Simulation summary

## an extra In atom in organosilicate glass (SiCOH) with one methyl group to three Si, charge +2, mean over cells' lowest sites
r2SCAN results
remark: this method missed its lab check; the glass is a bond-switching model
nearest-neighbour distance from In: 2.28 Å

## a-InGaZnO (In:Ga:Zn = 4:1:1), O atom (of a hydroxyl; neighbours In at 2.18 Å (which has 6 O), In at 2.21 Å (6 O); H at 0.980 Å; 0.98 Å from the defect) at interstitial H (charge -1; as a hydroxyl; nearest metals In at 2.3 Å, Zn at 2.4 Å, In at 2.6 Å, In at 2.7 Å and In at 3.4 Å)
LAK on r2SCAN geometries results
remark: such values missed their lab check; a learned potential made the glass; it may ionize in a larger cell; metals trap two of the electrons, and in HSE06 such forms are almost never as stable as charge +1; includes a lasting rearrangement of the glass
C_Q (e²qQ/h) of ¹⁷O: -5.72 MHz
EFG asymmetry parameter η: 0.60

## amorphous InGaZnO4 quenched at 3 K/ps, O atom (bonded to 3 In and 1 Ga; 2.95 Å from the defect) at an O vacancy (charge 0; the missing O was bonded to 3 Ga; nearest metals Ga at 1.7 Å, Ga at 1.9 Å, Ga at 2.4 Å, Ga at 2.8 Å and Zn at 3.3 Å)
r2SCAN results
remark: not checked against measurements; a learned potential made the glass; with the core hole its sign may differ
initial-state oxygen 1s core-electron binding energy minus its mean value in the film without defects: 0.54 eV
ΔE_B(O 1s, initial state) with respect to the same site in the defect-free cell: -0.33 eV

## trimethyl(pyrrolidino)silane adsorbed on W(110), with half a layer of O in threefold hollows (2×1), adsorbed without dissociation, 0.88/nm²
rev-vdW-DF2 results
remark: not checked against measurements
energy of adsorption, negative when adsorption is favorable: -0.92 eV

## gaseous AuMe(CO)⁺, doublet, cation of: carbonyl(methyl)gold
ωB97X-D3(BJ) results
Au partial atomic charge (Hirshfeld): 0.56 e
total Hirshfeld charge of the methyl group: 0.21 e
Hirshfeld charge of the carbonyl ligand: 0.23 e
Hirshfeld spin population on the Au atom: 0.42
spin population on the CH₃ ligand from Hirshfeld analysis: 0.56
Hirshfeld ρ_s(CO ligand): 0.01

## H-precovered Si0.25Ge0.75(001)-(2×1), reaction site excepted, under −3.0% epitaxial strain to match Si, reaction SiHCl3(g) → SiHCl2* + Cl* (dissociative adsorption) at the two atoms of one dimer (bare Si and bare Si), 2.36 nm² simulation cell
transition-state theory on RPBE//r2SCAN+rVV10 results
remark: r2SCAN+rVV10 missed its lab check on barriers; a barrierless path may exist; one random arrangement of the alloy
common logarithm of the barrier-crossing frequency per free site, in s⁻¹, from the gas at 1 Torr and 300 °C: -3.9
common logarithm of the barrier-crossing frequency per free site, in s⁻¹, from the gas at 1 Torr and 400 °C: -3.2
common logarithm of the barrier-crossing frequency per free site, in s⁻¹, from the gas at 1 Torr and 500 °C: -2.6

## a-InGaZnO (In:Ga:Zn = 5:1:3), O atom (bonded to 4 In; 2.63 Å from the defect) at interstitial H (charge -1; as H on metal; nearest metals In at 1.9 Å, In at 1.9 Å, In at 2.5 Å, In at 2.8 Å and Zn at 3.3 Å)
r2SCAN results
remark: such values missed their lab check; a learned potential made the glass; usually not the lowest form at this charge
C_Q (e²qQ/h) of ¹⁷O: -2.17 MHz
EFG asymmetry parameter η: 0.69

## acid-mediated hydrolysis of the silicon–fluorine bond by aqueous H3O⁺ on a halogen-etched silicon surface modeled as a SiH2(SiH3)–F cluster, explicit solvation by 3 further H2O, 1 mol dm⁻³ etchant, by an associative mechanism
DLPNO-CCSD(T)/CBS//B3LYP-D4 plus ωB97M-V/SMD solvation results
remark: this method missed its lab check; probably too high, as the hydronium must stay beside the bond
reactant-complex free energy at 25 °C, referenced to the free reactants: 39.4 kJ/mol
Gibbs free energy of the intermediate (adduct) relative to the separated reactants at 25 °C: 52.9 kJ/mol
ΔG(TS2, Si–F cleavage + H transfer) vs. separated reactants at 25 °C: 82.2 kJ/mol
relative Gibbs energy of the post-reaction complex (25 °C, separated reactants as zero): 75.7 kJ/mol

## the reaction CH3C(CH)NC* → CH3CCH* + CN* on Ni/Si-terminated NiSi(111)
harmonic transition-state theory on optB88-vdW//rev-vdW-DF2 results
remark: the same calculation in rev-vdW-DF2 missed its lab check on barriers
log10 of the reverse rate constant in s⁻¹ at 300 °C, per site at unit coverages: 1.4

## CF4 adsorbed on bare monoclinic HfO2(-111), coverage 0.76 per nm², intact
r2SCAN+rVV10 results
remark: not checked against measurements
energy of adsorption, negative when adsorption is favorable: -0.43 eV

## stack of HfO2 on GaN(0001), interface 1, GaN with Ga polarity, (0001) plane, adjoining HfO2
TASK results
remark: one small model of the interface; the same calculation in HSE06 missed its lab check
hole barrier from GaN into amorphous HfO2 (VBM of GaN minus VBM of amorphous HfO2): 0.92 eV
CBO, CBM of a-HfO2 minus CBM of GaN: 1.29 eV

## adsorbed CH3CH2O on Rh(111) with preadsorbed Cl at 6.0 atoms/nm², periodic surface cell of 1.01 square nanometres
rev-vdW-DF2 results
remark: this method missed its lab check on clean surfaces
ΔE_f (vs. CH4(g), H2O(g), H2(g)): 1.57 eV
change in E_ads with respect to the pristine surface (positive = less strongly bound): 0.38 eV

## reaction H2O* + O* → 2 OH* on Sc/Si-terminated ScSi(010) (axes c < a < b)
optB88-vdW//rev-vdW-DF2 results
remark: not checked against measurements; the program warned about an electronic state
ΔE_rxn (species adsorbed separately): -1.23 eV

## wurtzite GaN in P63mc, Co on Ga's site, charge -1, 3 unpaired electrons, no free-carrier scattering, 1e20 defects/cm³, averaged over directions
HSE06 (partly with r2SCAN force constants) + T-matrix and Boltzmann transport results
remark: the same calculation in r2SCAN missed its lab check on dopants that give free carriers; the defect's scattering is probably a little low; leaves out scattering by the defect's spin or reorientation
thermal conductivity (lattice part, 200 K): 317 W/m-K
thermal conductivity (lattice part, 400 K): 144 W/m-K
thermal conductivity (lattice part, 600 K): 93.7 W/m-K

## L12 Ni3Sn, relaxed using the r2SCAN functional
HSE06 + Boltzmann transport with a constant relaxation time results
remark: the same calculation in r2SCAN missed its lab check on Hall coefficients for a constant mean free path; the mean Hall coefficient's sign depends on the scattering that is assumed
ordinary Hall coefficient for ω_cτ ≪ 1 at 295 K (R_H < 0 for electrons): 18.4 ×10⁻¹⁰ m³/C

## β-Ga2O3, oxygen-site tellurium, oxygen site having 3 gallium neighbours, mean distance 1.91 Å, excess of spin-up over spin-down worth 0 μB at charge +2 and 1 μB at charge +1
r2SCAN + one-dimensional multiphonon theory with HSE06 coupling results
remark: a lower electronic state was found; one charge is never the lowest (negative U); the host also self-traps holes; the repulsion is overstated; depends on where the coupling is taken; such values missed their lab check badly, and real capture can be far faster
direct multiphonon hole capture cross-section at room temperature, charge state +1: 3.1e-19 cm²

## amorphous In-Ga-Zn oxide (In:Ga:Zn = 2:2:1), In atom (bonded to 5 O at 2.02 to 2.20 Å), defect-free, quenched sample 6
r2SCAN results
remark: such values missed their lab check, which had only other elements; a learned potential made the glass
¹¹⁵In quadrupole coupling C_Q (eQV_zz/h): 128 MHz
EFG asymmetry parameter η: 0.43

## Sc4Rh7Ge6 in Im-3m, r2SCAN structure
LAK results
Fermi velocity averaged over the Fermi surface: 3.66 ×10⁵ m/s

## Si-I, complex of an iron interstitial defect and indium at a substitutional site, charge 0, spin 3/2, about C2v symmetry, nucleus: Si with 3 Si at 2.33 to 2.34 Å, 1 Fe at 2.45 Å and 1 In at 2.62 Å, 2.45 Å from the atom with the most spin, mean of 2 alike
PBEsol on HSE06 geometries results
remark: the isotropic part lacks core polarization
A_iso(²⁹Si): -2.37 MHz
anisotropic ²⁹Si hyperfine constant b (A∥ = a + 2b): -3.56 MHz

## gas-phase dissociative ionization e⁻ + AuMe(PH3) → Au(PH3)⁺ + CH3 + 2 e⁻
ωB97M-V//ωB97X-D3(BJ) results
remark: not checked against measurements
thermodynamic threshold (T = 0 K): 9.66 eV

## the gas-phase reaction Te(OEt)2 → Te(OH)(OEt) + C2H4
transition-state theory on CCSD(T)//PBE0-D3(BJ) results
remark: not checked against measurements
log10 of the high-pressure-limit unimolecular rate constant k∞ in s⁻¹ at 200 °C: -13.3
log10 of the high-pressure-limit unimolecular rate constant k∞ in s⁻¹ at 300 °C: -8.4
log10 of the high-pressure-limit unimolecular rate constant k∞ in s⁻¹ at 400 °C: -5.0

## gas-phase dissociative ionization e⁻ + MoCl4(PMe3)2 → MoCl3(PMe3)2⁺ + Cl + 2 e⁻
PBE0-D3(BJ)//ωB97X-D3(BJ) results
remark: not checked against measurements
thermodynamic threshold (T = 0 K): 9.12 eV

## reaction Mo((CH3)3CN)2Cl2(g) + CH3CH2OH(g) → Mo(s) + 2 CH3C(CH3)NH(g) + CH3CHO(g) + C2H4(g) + 2 HCl(g)
CCSD(T) with measured sublimation enthalpies results
reaction enthalpy ΔH at T = 298 K: 3.03 eV

## isolated neutral Cr–Hg diatomic system, for the lowest-energy unrestricted determinant found
scalar-relativistic PBE0 results
remark: unlike r2SCAN's
twice the total spin projection (2S_z) at 1.2 Å: 2